First-principles data

We ran r2SCAN on Cu3AuO4 [P2/m] and found that its density is 7.96 g/cm³, its energy above competing phases is 79 meV/atom, its cohesive energy is 3.86 eV/atom and its states at Fermi level is 0.03 per eV per atom. When IrFeSc4CsTe2 [P4/mmm, tetragonal] is calculated with PBEsol, the density is 5.96 g/cm³, the energy above competing phases is 27 meV/atom and the states at Fermi level is 0.41 per eV per atom.